Computed values

Crystal, Symmetry, System, Method, Remark, Result
wolframite-type indium tantalate, -, +4.5% shear deformation between [100] and [010], DD-r²SCANH, -, calculated min. direct gap 6.360 eV
monoclinic ScYSe3, "P2_1/m, monoclinic", -, r2SCAN, without LO-TO splitting, highest phonon wavenumber at q = 0 (without LO–TO splitting) 292 1/cm
RbSr2Ca3, P4/mmm, -, PBEsol, without LO-TO splitting, highest phonon wavenumber at q = 0 (without LO–TO splitting) 136 1/cm
trigonal Mg2HgZnS4, "P3m1, trigonal", at 4 GPa, PBEsol, -, lowest optical phonon frequency at Γ (imaginary shown as negative) 21.49 1/cm